Computed values

The (11-20) surface plane of rhombohedral BiBr₆CsLi₂ (R-3) (film 10.4 angstroms in thickness) was studied in hybrid DFT (HSE06), where its calculated electronic band gap equals 3.8 eV.
Bi2P2TeS (Pmn21) was studied in BEEF-vdW, where its calculated electronic band gap equals 0.0 eV.
The (110) surface of HfTa3WC5 (I4mm) (4.5 Å film) was studied in hybrid DFT (HSE06), where its calculated electronic band gap equals 0.0 eV.
Within hybrid DFT (HSE06), monoclinic HfMoSe₈Zr₂ (C2/m) is found to have a calculated electronic band gap of 0.0 eV.
Within hybrid DFT (HSE06), monoclinic Bi₂La₄Sb₂Sc₃Zr (C2) is found to have a calculated electronic band gap of 0.0 eV.
monoclinic Ba₂GeO₂Te₂ (P2₁/m) was studied in mTASK, where its calculated electronic band gap equals 1.7 eV.
Within BEEF-vdW, tetragonal LaSc₅Zn₄ (P4/mmm) is found to have a calculated electronic band gap of 0.0 eV.
Within TASK, tetragonal PPbPt₅ (P4/mmm) is found to have a calculated electronic band gap of 0.0 eV.
Within HSE12, a slab cut parallel to the (110) plane of AuCa₂Pd (roughly 10 angstroms thick) is found to have a calculated electronic band gap of 0.0 eV.
The (110) surface plane of tetragonal CaNRh (P4/mmm) (film 5.0 angstroms in thickness) was studied in hybrid DFT (HSE06), where its calculated electronic band gap equals 0.0 eV.
The (010) surface plane of monoclinic Pb₄S₄SeSn (Cm) (film 4.2 angstroms in thickness) was studied in hybrid DFT (HSE06), where its calculated electronic band gap equals 2.2 eV.
Within GW (G₀W₀@r2SCAN), a sheet of ZrSnS4 (Pmc21) (2 layers) is found to have a calculated electronic band gap of 1.7 eV.